When the (10-10) surface plane of hexagonal La-Rh-Pt-Sn compound La3RhPt2Sn3 [P-62m] (6.6 Å thick film) is calculated with GGA-PBEsol, the E_surf is 1.26 J m⁻².
We ran SevenNet-l3i5 (machine-learned potential) on La4Y4BiSb3 [I4mm] and found that its shear modulus (VRH average) is 15.64 GPa, its VRH-averaged elastic modulus E is 43.05 GPa, its highest Γ-point phonon frequency of the simulation cell is 157.7 cm-1, its E_mix (ref. LaYBi and LaYSb, both P4/nmm) is 0.782 meV/atom, its VRH Poisson's ratio is 0.376 and its polycrystalline longitudinal sound velocity is 3.463 km/s.
We ran DFT-LDA on a neutral As antisite on the B site (next to 3 As and 1 P) in trigonal Al3B3P4As2 [P3m1] (48-atom cell, μ_i = μ_i(pure element)) (remark: doubtful: it includes the strain energy of another functional's geometry) and found that its formation energy E_f is 1.37 eV.
We ran HSEsol on a slab cut parallel to the (0001) plane of Nb-Co compound NbCo3 (approximately 14 Å thick, with Rh on the outermost Co sites) and found that its work function φ is 5.40 eV.
When trigonal Mg2CdZnS4 (magnesium cadmium zinc sulfide) [P3m1] is calculated with GGA-PBEsol, the cell parameter a is 3.968 Å and the c lattice constant is 26.06 Å.
We ran r²SCAN+rVV10 on a neutral Re vacancy in cubic double perovskite Ba2ZnReO6 (40-atom supercell) (remark: doubtful: the moment doesn't fit the electron count, so bands are partly filled on this k-mesh) and found that its calculated maximum gap around the Fermi energy is 1.029 eV and its calculated energy separation between the highest filled and lowest empty states is 0.000 eV.
When Mg2Pt3Pd2 [C2/m] is calculated with GGA-PBEsol, the near-Fermi-level density of states (DOS, window half-width ≈ 0.4 eV) is 0.623 states/eV per atom.
When Cd incorporated on the Al sublattice (next to 6 Al, 2 Fe and 4 La) in orthorhombic La-Fe-Al compound LaFeAl4 [Pmma] (on 1 of 16 sublattice sites) is calculated with HSE, the near-Fermi-level density of states (DOS, window half-width ≈ 0.4 eV) is 0.419 states/eV per atom.
When a neutral Au vacancy (site 1 of 5) in orthorhombic Ba-Ca-Au compound BaCaAu10 [Pmmm] (24-atom cell, μ_i = μ_i(pure element)) is calculated with mBEEF (remark: doubtful: it includes the strain energy of another functional's geometry), the formation energy E_f is 0.70 eV.
When Pd substituting for Al in Ti3Al [P63/mmc] (1 in 6) is calculated with DFT-LDA, the substitution energy is 0.44 eV.
When the (101) surface plane of tetragonal Ni-Au compound NiAu [P4/nmm] (10.4 Å thick film) is calculated with HSE (remark: doubtful: the cells may be in different spin or electronic states, so their differences needn't come from the stated change), the magnetic moment per atom is 0.47 μ_B/atom.
When a neutral Li vacancy in orthorhombic Cs2LiPO4 [Cmc21] (32-atom cell, μ_i = μ_i(pure element)) is calculated with PBEsol+D3(BJ) (remark: doubtful: it includes the strain energy of another functional's geometry), the formation energy E_f is 4.89 eV.
When CuI2Br [P21/m] is calculated with GGA-PBEsol, the lowest zone-center optical phonon frequency (negative if imaginary) is 24.71 cm-1.
We ran GGA-PBEsol on a neutral Al vacancy in hexagonal Hf-Au-Al compound HfAuAl [P63/mmc] (36-atom cell, μ_i = μ_i(pure element)) (remark: doubtful: the cell's symmetry or starting geometry may have kept it from a lower structure) and found that its formation energy E_f is 1.71 eV.
As measured, undoped GaN (P63mc) has a band gap of 3.4 eV (bulk). When Se incorporated on the Ga sublattice in gallium mononitride (on 1 of 18 sublattice sites) is calculated with HSE, the calculated maximum gap around the Fermi energy is 1.336 eV, the calculated energy separation between the highest filled and lowest empty states is 1.336 eV, the net spin magnetic moment per cell is 1 Bohr magnetons and the maximum local spin moment is 0.377 Bohr magnetons.
We ran GGA-PBEsol on Ni substituting for Al (next to 3 P and 1 Sb) in Ga3AlP3Sb [P3m1] (1 in 6) (remark: doubtful) and found that its substitution energy is 1.32 eV.
We ran r²SCAN+D3(BJ)-ATM on orthorhombic LiSrHTa2O7 [Ama2] and found that its formation energy is -2.90 eV per atom.
We ran GGA-PBEsol on a neutral Au vacancy (site 2 of 3) in monoclinic Au-Sn compound AuSn3 [C2] (in the tin-rich limit, using a cell of 32 atoms) and found that its formation energy E_f is 0.31 eV.
We ran r²SCAN+D3(BJ)-ATM+SOC on the (11-20) surface plane of rhombohedral Y2BiTe (yttrium bismuth telluride) [R-3m] (8.7 Å thick film) and found that its near-Fermi-level density of states (DOS, window half-width ≈ 0.2 eV) is 0.612 states/eV per atom.
We ran HSE on the (100) surface plane of CrB-type niobium monoboride [Cmcm] (6.6 Å thick film) (remark: doubtful: it includes the strain energy of another functional's geometry) and found that its E_surf is 4.25 J m⁻².
When Zn substituting for Al (6-fold site) in Bi2Al4O9 [Pbam] (1 in 8) is calculated with HSE, the calculated maximum gap around the Fermi energy is 3.941 eV and the calculated energy separation between the highest filled and lowest empty states is 0.000 eV.
We ran r²SCAN on hexagonal MgPbSSe [P-6m2] and found that its cell volume per atom is 23.6 A^3/atom.
We ran r²SCAN on the (010) surface plane of monoclinic lead(II) titanate [C2/m] (3.8 Å thick film) and found that its ⟨d_NN⟩ is 1.918 Å, its height difference between the highest and lowest nuclei in the film is 2.904 Å and its shortest nearest-neighbor distance is 1.822 Å.
When a neutral Ti vacancy in orthorhombic Ti2VSi6 (titanium vanadium silicide) [C222] (36-atom cell, μ_i = μ_i(pure element)) is calculated with BEEF-vdW (remark: doubtful: it includes the strain energy of another functional's geometry), the formation energy E_f is 3.90 eV.
We ran rVV10+SOC on an atomically thin sheet of rhombohedral Ag2RuBr6 (silver ruthenium bromide) [R-3] (1-layer slab) (remark: doubtful: the k-mesh, or the interpolation on it, may be too coarse) and found that its maximum magnitude of the site-projected orbital moment is 0.316 Bohr magnetons.
In experiments on bulk CdO (Fm-3m), the optical gap is 2.5 eV. We ran N12-SX on the (100) surface plane of tetragonal cadmium monoxide [I4/mcm] (7.6 Å thick film) and found that its calculated band gap E_g is 1.31 eV.
When the (010) surface plane of monoclinic Sr2Ni2Sn2N (strontium nickel tin nitride) [C2/m] (8.3 Å thick film) is calculated with r²SCAN+rVV10, the E_surf is 1.23 J m⁻².
When a slab cut parallel to the (001) plane of Au-Cu compound Au2Cu (approximately 11 Å thick, with Pd on the outermost Au sites) is calculated with HSE, the calculated band gap E_g is 0.00 eV.
When the (100) surface plane of tetragonal BaInAlTe4 (barium indium aluminum telluride) [P4/nbm] (12.8 Å thick film) is calculated with HSE, the calculated minimum direct energy gap is 2.127 eV.
We ran HSEsol+SOC on the (110) surface plane of monoclinic CaTi2WO8 (calcium titanium tungsten oxide) [C2/m] (14.1 Å thick film) and found that its calculated minimum direct energy gap is 3.715 eV.
When the (11-20) surface plane of rhombohedral Sc-Zr-Rh-Zn compound ScZr2Rh4Zn [R-3m] (11.2 Å thick film) is calculated with r²SCAN, the ⟨d_NN⟩ is 2.676 Å, the height difference between the highest and lowest nuclei in the film is 9.423 Å and the shortest nearest-neighbor distance is 2.574 Å.
We ran r²SCAN on Au incorporated on the Pd sublattice (site 1 of 4) in trigonal Pd-Al compound Pd13Al9 [P-3m1] (on 1 of 26 sublattice sites) and found that its substitution energy is 0.38 eV.